crystal & system & theory & remark & result \\
\hline
amorphous antimony-selenium-sulfur (40 at.% Sb, 47 at.% Se and 13 at.% S) & - & r²SCAN+rVV10 & a learned potential made the glass & clamped-ion relative permittivity 10.5; static relative permittivity 36.3 \\
amorphous SiC$_{2.565}$N$_{0.783}$ (2.581 g/cm3) & - & r²SCAN+rVV10 & a learned potential made the glass; this method failed its lab check; its conductivities tend to be low & harmonic (Allen-Feldman) thermal conductivity at 600 K 1.77 W m-1 K-1 \\
amorphous arsenic-antimony-tellurium-selenium (12 at.% As, 31 at.% Sb, 5 at.% Te and 52 at.% Se) & - & r²SCAN & a learned potential made the glass & static relative permittivity 25.903 \\
amorphous Al$_{18.6}$Hf$_{10.6}$Ti$_{7.3}$O$_{63.6}$ & - & r²SCAN & a learned potential made the glass & static relative permittivity 14.105 \\
amorphous Ti$_{15.5}$W$_{6.7}$Si$_{4.6}$Nb$_{3.7}$O$_{69.5}$ & - & r²SCAN+rVV10 & a learned potential made the glass; this method failed its lab check; its conductivities tend to be low & harmonic (Allen-Feldman) thermal conductivity at 100 K 0.401 W m-1 K-1; harmonic (Allen-Feldman) thermal conductivity at 150 K 0.560 W m-1 K-1; harmonic (Allen-Feldman) thermal conductivity at 200 K 0.674 W m-1 K-1; harmonic (Allen-Feldman) thermal conductivity at 250 K 0.757 W m-1 K-1; harmonic (Allen-Feldman) thermal conductivity at 400 K 0.903 W m-1 K-1; harmonic (Allen-Feldman) thermal conductivity at 500 K 0.953 W m-1 K-1 \\
amorphous iron-silicon-phosphorus (58 at.% Fe, 19 at.% Si and 23 at.% P) & - & r²SCAN & a learned potential made the glass & material density 6.347 g cm⁻³; average number of nearest neighbors per atom 10.945; mean bond length ⟨d⟩ 2.507 Å; E$_{form}$ -0.135 eV per atom \\
amorphous Co75B19C6 & - & r²SCAN & a learned potential made the glass & material density 8.22 g cm⁻³ \\
amorphous Hf57Al43 oxynitride with 21% N & - & r²SCAN+rVV10 & a learned potential made the glass & specific heat capacity in the harmonic approximation at 500 K 0.409 J/(g K); specific heat capacity in the harmonic approximation at 600 K 0.426 J/(g K) \\
a-Hf–Si–Zr–Mg–O (16.2 at.% Hf, 10.7 at.% Si, 4.5 at.% Zr, 3.1 at.% Mg and 65.6 at.% O) & - & r²SCAN+rVV10 & a learned potential made the glass; this method failed its lab check; its conductivities tend to be low & κ$_{AF}$ at 300 K 0.757 W m-1 K-1; thermal diffusivity coefficient at 300 K 0.322 mm²/s \\
amorphous germanium-antimony-tellurium (38.1 at.% Ge, 9.5 at.% Sb and 52.4 at.% Te) & - & r²SCAN+rVV10 & a learned potential made the glass; its conductivities tend to be high & Cahill-Pohl lower limit to the thermal conductivity at 300 K 0.28 W m-1 K-1; high-temperature amorphous limit of thermal conductivity (Cahill–Pohl) 0.29 W m-1 K-1; v$_{L}$ 2.50 km s⁻¹; shear wave velocity 1.33 km s⁻¹ \\
amorphous Zn$_{27.3}$Al$_{9.5}$W$_{4.3}$Mg$_{2.2}$O$_{56.7}$ & - & r²SCAN & a learned potential made the glass & static relative permittivity 13.113 \\
amorphous Hf$_{18.8}$Al$_{10.9}$La$_{7.9}$O$_{55.5}$N$_{6.9}$ & - & r²SCAN with HSE06's shift & a learned potential made the glass & computed Tauc optical gap 4.277 eV; refractive index (633 nm) 2.051 \\
amorphous Si68Al20Y12 oxide & - & r²SCAN with HSE06's shift & a learned potential made the glass & computed Tauc optical gap 6.688 eV; refractive index (633 nm) 1.563 \\
amorphous GeO$_{2}$ & $\mathrm{F_{i}}$, site-to-site average & HSE & this method failed its lab check; a learned potential made the glass & (0/-) defect level above the top of the valence band 1.82 eV; (0/-) defect level below the bottom of the conduction band 3.41 eV \\
amorphous Se & - & r²SCAN+rVV10 & a learned potential made the glass & clamped-ion relative permittivity 7.12; static relative permittivity 8.29 \\
amorphous Si$_{30.6}$Zr$_{5.8}$O$_{45.2}$N$_{18.4}$ & - & r²SCAN+rVV10 & a learned potential made the glass & Cahill-Pohl lower limit to the thermal conductivity at 300 K 1.2 W m-1 K-1; high-temperature amorphous limit of thermal conductivity (Cahill–Pohl) 1.4 W m-1 K-1; v$_{L}$ 6.59 km s⁻¹; shear wave velocity 3.78 km s⁻¹ \\